| formula | symmetry | case | method | remark | result |
|---|---|---|---|---|---|
| BiRe₄S₈Br₂ | P1̄, no. 2 | - | vdW-DF-cx | - | mass density 6.93 g/cm3; E_compound − E_competing phases 45 meV/atom |
| InGeSe₃ | R3̄, no. 148 | - | r²SCAN+rVV10 | - | bulk modulus K 32 GPa |
| Ti₃C₂S | P6₃/mmc, no. 194 | - | r²SCAN | - | magnetic moment per atom 0.0 μB per atom |
| ScMgRhSn | F4̄3m, no. 216 | - | PBEsol | - | G 35 GPa; elastic modulus (E) 95 GPa |
| Li4Ag2Te3 | P-3m1 | (0001) surface | r²SCAN+D4 | - | ionization energy 4.6 eV |
| Li₅GaN₄ | I4̄m2, no. 119 | - | r²SCAN | - | atomic volume 10 Å³/atom |
| HgBe₄Te₂Se₂ | P3m1, no. 156 | - | r²SCAN | - | atomic volume 22 Å³/atom |
| Y₂WN₄ | Pnma, no. 62 | - | first-order quasi-harmonic phonons in HSE06 (with r²SCAN's k-mesh correction) | - | HSE06 equilibrium volume at 300 K with phonon contributions 15.46 Å³/atom; fraction of the positive contribution to thermal expansion canceled by modes with negative Grüneisen parameters at 300 K (HSE06) 1 % |
| GeBO₃ | P2₁/c, no. 14 | - | HSE06 | - | magnetic moment per atom 0.0 μB per atom |
| BeTaNF₄ | P4/nmm, no. 129 | - | r²SCANh | - | theoretical smallest valence-to-conduction band separation at the same k-point 3.08 eV; theoretical E_gap with SO coupling 3.03 eV; mass density 5.38 g/cm3; E_compound − E_competing phases 209 meV/atom |
| half-Heusler ZrIrAs | F4̄3m, no. 216 | - | r²SCAN | - | enthalpy of formation -1.1 eV per atom |
| InHfTaO6 | P42nm | - | r²SCAN | - | atomic volume 12 Å³/atom |
| TlNi4O8 | I4/m | double counting: following, bands: r2scan, kelvin: 600 | r²SCAN+DMFT at 600 K, paramagnetic, with an assumed rate for phonons | with mostly assumed scattering | ρ_DMFT(600 K) 233 μΩ-cm; DMFT Seebeck coefficient at 600 K -8 μV/K |
| TaNbC2 | P4/mmm | - | r²SCAN | - | enthalpy of formation -0.7 eV per atom |
| K6O | P63/m | - | r²SCAN | - | mass density 1.05 g/cm3; E_compound − E_competing phases -4 meV/atom; E_coh per atom 1.64 eV per atom; N(EF) 0.49 per eV per atom |
| MgAl₂GeAs₄ | I4̄, no. 82 | - | r²SCAN | - | mass density 3.94 g/cm3; E_compound − E_competing phases 32 meV/atom; E_coh per atom 3.50 eV per atom |